Simulation summary

Ta2CoAl3 (R-3m), neutral Al-on-Ta antisite, 24-atom cell / AM05 / N(E) within ~0.4 eV of E_F: 0.667 states/eV per atom
monoclinic P2SeTeY4 (C2/m, No. 12) / PBEsol / N(E) within ~0.4 eV of E_F: 0.372 states/eV per atom / Y2PTe–Y2PSe mixing energy (P63/mmc endmembers as reference): 11.28 meV atom⁻¹
rutile-type tungsten dioxide / HSE06 / N(E) within ~0.4 eV of E_F: 0.183 states/eV per atom
TiAl7 (P2/m), neutral N interstitial, 32-atom cell / HISS / N(E) within ~0.4 eV of E_F: 0.350 states/eV per atom
L21 Co2FeSi, Sn_{Fe} defect, 25% Sn / optB88-vdW / N(E) within ~0.4 eV of E_F: 0.914 states/eV per atom / spin polarization near the Fermi level: -53.34 % / cell spin magnetic moment: 17.24 μB / maximum atom-resolved spin moment: 2.874 μB
trigonal O6Pt2Ru (P-31m, No. 162) / HLE17 / N(E) within ~0.4 eV of E_F: 0.503 states/eV per atom / spin polarization near the Fermi level: -44.22 % / maximum atom-resolved spin moment: 0.588 μB
YAg9Bi2 (P-1), neutral Ag vacancy (site 3 of 3), 36-atom cell / HSE06 / N(E) within ~0.4 eV of E_F: 0.356 states/eV per atom
tetragonal copper(II) oxide (CuO) (P42/mmc, No. 131), Pb_{Cu} defect, 1 in 16 / r2SCAN+SOC / N(E) within ~0.4 eV of E_F: 0.510 states/eV per atom
Ta3Si5C8 (Pm), In substituting for Si (site 3 of 5), 1 in 10 / r2SCAN / N(E) within ~0.4 eV of E_F: 0.330 states/eV per atom
orthorhombic IrNb (Pmma, No. 51), (001) facet, 4.8 Å film / r2SCAN / N(E) within ~0.4 eV of E_F: 0.769 states/eV per atom
Ti4GaS8 (F-43m), Br substituting for S (3-fold site), 12.5% Br / LDA / N(E) within ~0.4 eV of E_F: 0.693 states/eV per atom
cubic C4NbTa3 (Pm-3m, No. 221) / rev-vdW-DF2 / N(E) within ~0.4 eV of E_F: 0.323 states/eV per atom
tetragonal CCaFeP (P4/nmm, No. 129) / r2SCAN / N(E) within ~0.4 eV of E_F: 0.415 states/eV per atom / spin polarization near the Fermi level: -37.80 % / maximum atom-resolved spin moment: 1.973 μB
tetragonal Rh4SiSnZn2 (P4/mmm, No. 123), C_{i}× defect, 32-atom cell / SCAN+rVV10 / N(E) within ~0.4 eV of E_F: 0.294 states/eV per atom
trigonal Au2CuNi3Sn6 (P-31m, No. 162), Ni_{Au}× defect, 36-atom cell / HSE06 / N(E) within ~0.4 eV of E_F: 0.337 states/eV per atom
monoclinic Ga2HfZr (C2, No. 5), V_{Ga}× defect (next to 2 Ga, 2 Hf and 5 Zr), 32-atom cell / LDA / N(E) within ~0.4 eV of E_F: 0.696 states/eV per atom
trigonal C2S2YZr3 (P3m1, No. 156) / HSEsol / N(E) within ~0.4 eV of E_F: 0.249 states/eV per atom
orthorhombic Ba3Ge2Si2 (Immm, No. 71), V_{Ge}× defect, 35-atom cell / r2SCAN / N(E) within ~0.4 eV of E_F: 0.539 states/eV per atom
CsCl-type InRh / mTASK / N(E) within ~0.4 eV of E_F: 0.458 states/eV per atom
tetragonal AlGeY (I4/mmm, No. 139), La_{Y} defect, 1 in 10 / HSE06 / N(E) within ~0.4 eV of E_F: 0.363 states/eV per atom
tetragonal ditantalum silicide (Ta2Si) (I4/mcm, No. 140) / AM05 / N(E) within ~0.4 eV of E_F: 0.588 states/eV per atom
tetragonal GaSi2Ta5 (I4/mcm, No. 140), V_{Ta}× defect (4-fold site), 32-atom cell / PBEsol / N(E) within ~0.4 eV of E_F: 0.414 states/eV per atom
monoclinic GeS2Sc4 (P21/m, No. 11), Sc_{Ge}× defect, 28-atom cell / r2SCAN+rVV10+SOC / N(E) within ~0.4 eV of E_F: 0.600 states/eV per atom
trigonal Ca3Cu2Sb4Zn2 (P-3m1, No. 164), Zn_{Cu}× defect, 44-atom cell / PBEsol / N(E) within ~0.4 eV of E_F: 0.213 states/eV per atom